DFT results

| Crystal | Symmetry | System | Theory | Result |
|---|---|---|---|---|
| weberite Pb2Sb2O7 | Ima2 | 300 K | DFT (r2SCAN) | upper cut-off frequency enclosing 50% of the integrated spectral thermal conductivity κ(ω) for 100 nm grains 94 cm⁻¹; upper cut-off frequency enclosing 90% of the integrated spectral thermal conductivity κ(ω) for 100 nm grains 408 cm⁻¹ |
| AlInCu2Te4 | I-4 | - | r2SCAN+rVV10 | Cu-projected ⟨ωph⟩ 124 cm⁻¹; In-projected ⟨ωph⟩ 118 cm⁻¹; Al-projected ⟨ωph⟩ 277 cm⁻¹; Te-projected ⟨ωph⟩ 116 cm⁻¹ |